First-principles data

| Formula | Space group | Case | Method | Remark | Result | measured |
|---|---|---|---|---|---|---|
| Kr | Fm-3m | P = 4.5 GPa | B3LYP | - | calculated band gap 9.32 eV | Kr (solid, Fm-3m) at ambient pressure: band gap = 11.7 eV (20 K, optical absorption) |
| BaMnOsO6 | P312 | - | SevenNet-0 (machine-learned potential) | without LO-TO splitting | highest zone-center phonon 621 cm⁻¹ | - |
| EuAg | Pnma | - | HSE06 | - | magnetic moment 3.65 μB per atom | - |
| Sn4H8N2S2 | C2/c | -2% (001) biaxial strain | HSE06 | - | calculated smallest direct gap 2.728 eV | - |
| AlSBr | P2_1/m | - | r²SCAN0 | - | calculated smallest direct gap 5.301 eV | - |
| MgHg2ZnTe4 | P3m1 | - | r2SCAN | - | volume 33.3 Å³ per atom | - |
| CsRbNiC2 | P-6m2 | - | HISS+SOC | - | calculated band gap 1.88 eV | - |
| V2MoNi | P4/mmm | at 3 GPa | PET-OMat-S (machine-learned potential) | - | volume 13.2 Å³ per atom | - |